Calculated properties

amorphous Si3N4 with 4.3 NH2 and 4.3 NH per nm², Mo atom (in F5Mo; bonded to 5 F, and to N of the surface) of reacted MoF6 (split into F5Mo (on N) and F (on Si)), coverage 0.86 per nm²
functional: r2SCAN+rVV10
remark: one small patch, and a learned potential made the glass; the surface is metastable, as it has a lower form; other products may be lower
shortest bond length Mo-F: 1.85 Å
longest bond length Mo-F: 1.93 Å
bond length Mo-N (to the surface): 1.77 Å
height above the adsorbate-free surface's top heavy atom: 0.5 Å